DFT results

[DFT (r2SCAN)] AgC5N6H3 (No. 14), uniaxially strained by +2.4% along [001]: lowest optical phonon at the zone centre (negative if imaginary) = 18.38 cm⁻¹, mean electronic relative permittivity = 3.488, long-wavelength refractive index (mean over directions) = 1.868
[DFT (PBEsol)] Al7As4Sb3 (R3): lowest optical phonon at the zone centre (negative if imaginary) = 74.39 cm⁻¹, mean electronic relative permittivity = 10.82, long-wavelength refractive index (mean over directions) = 3.290
[DFT (PBEsol)] MnAuNiAl (Pmmm) (remark: not the ground state): lowest optical phonon at the zone centre (negative if imaginary) = 64.11 cm⁻¹
[PET-OMat-S (machine-learned potential)] Cd6Sn2Se6TeS (No. 44): lowest optical phonon at the zone centre (negative if imaginary) = -37.86 cm⁻¹
[r²SCAN+D3(BJ)] C4H2N2O4 (No. 14), at 3 GPa: lowest optical phonon at the zone centre (negative if imaginary) = 100.6 cm⁻¹
[r²SCAN+D3(BJ)-ATM] H8NC3Cl (No. 14), uniaxially strained by +2.4% along [010]: lowest optical phonon at the zone centre (negative if imaginary) = 32.31 cm⁻¹, mean electronic relative permittivity = 2.476, long-wavelength refractive index (mean over directions) = 1.574
[PET-OMat-S (machine-learned potential)] GaCdTiMg (No. 47): lowest optical phonon at the zone centre (negative if imaginary) = 109.9 cm⁻¹
[DFT (PBEsol)] KRbBrI (No. 123), +1.6% (110) biaxial strain, out-of-plane dimension fixed: lowest optical phonon at the zone centre (negative if imaginary) = 25.19 cm⁻¹, mean electronic relative permittivity = 2.702, long-wavelength refractive index (mean over directions) = 1.644
[SevenNet-l3i5 (machine-learned potential)] MgZn5Se4Te2 (P31m): lowest optical phonon at the zone centre (negative if imaginary) = 45.27 cm⁻¹
[MACE-MPA-0+D3(BJ) (machine-learned potential)] Sn4TeS7 (No. 156), +3% (0001) biaxial strain, out-of-plane dimension fixed: lowest optical phonon at the zone centre (negative if imaginary) = 63.95 cm⁻¹
[DFT (LDA)] Ni2PbBr6 (No. 162): lowest optical phonon at the zone centre (negative if imaginary) = 18.74 cm⁻¹
[PET-OMAD-S+D3(BJ) (machine-learned potential)] C13H16Ru (No. 2): lowest optical phonon at the zone centre (negative if imaginary) = 35.29 cm⁻¹
[PET-OMat-S (machine-learned potential)] Cu2CdCo6Si3 (No. 65): lowest optical phonon at the zone centre (negative if imaginary) = 119.5 cm⁻¹
[DFT (PBEsol)] Cu7Ag2 (No. 71): lowest optical phonon at the zone centre (negative if imaginary) = 58.72 cm⁻¹
[DFT (PBEsol)] LiGaGeSe4 (I-4): lowest optical phonon at the zone centre (negative if imaginary) = 65.64 cm⁻¹
[PET-OMat-S (machine-learned potential)] Sc3CoZn2 (P4/mmm): lowest optical phonon at the zone centre (negative if imaginary) = 93.02 cm⁻¹